According to r²SCAN+rVV10, an adsorbed Ru monomer on ML 1T-HfS2 has a distance to the nearest S atom (at the easiest hop's saddle) of 2.28 Å, a height above the clean surface's outermost atom (at the easiest hop's saddle) of 0.98 Å, a Bader charge (at the easiest hop's saddle) of 0.29 e and a magnitude of its Hirshfeld spin moment (at the easiest hop's saddle) of 1.74 μB.
At the r²SCAN+rVV10 level, a single Co adatom on 1L-WS2 shows a distance to the nearest S atom (at its lowest site) of 2.09 Å, a height above the clean surface's outermost atom (at its lowest site) of 0.98 Å, a Bader charge (at its lowest site) of 0.50 e and a magnitude of its Hirshfeld spin moment (at its lowest site) of 1.13 μB.
At the r²SCAN+rVV10 level, a single Ag adatom on monolayer MoS2 shows a distance to the nearest S atom (at the easiest hop's saddle) of 2.63 Å, a height above the clean surface's outermost atom (at the easiest hop's saddle) of 2.09 Å, a Bader charge (at the easiest hop's saddle) of 0.26 e and a magnitude of its Hirshfeld spin moment (at the easiest hop's saddle) of 0.46 μB.
At the r²SCAN+rVV10 level, an adsorbed Mo monomer on ML 1T-SnS2 (remark: may depend on the cell and k-mesh; functionals disagree on its spin) shows a distance to the nearest S atom (at the easiest hop's saddle) of 2.41 Å, a height above the clean surface's outermost atom (at the easiest hop's saddle) of 1.15 Å, a Bader charge (at the easiest hop's saddle) of 0.94 e and a magnitude of its Hirshfeld spin moment (at the easiest hop's saddle) of 3.66 μB.